Computed values

compound; space group; system; theory; remark; result
titanium silicon carbide (Ti3SiC2); P63/mmc, No. 194; Zn substituting for C (ZnC); optB86b-vdW on r2SCAN geometries; not checked against measurements; dissolution energy of Zn with bulk Zn and diamond as reference states 4.83 eV
interstitial Ag in amorphous Zn2SiO4; -; in charge state +1, E_F = (E_VBM + E_CBM)/2, averaged over the most favourable site per cell; PBEsol on r2SCAN geometries; "not checked against measurements; a learned potential made the glass; the glass settled further in some cells"; "formation energy in the Ag-rich limit (bulk Ag reference) 0.50 eV; formation energy with μ_Ag set to the energy of an isolated Ag atom -2.59 eV"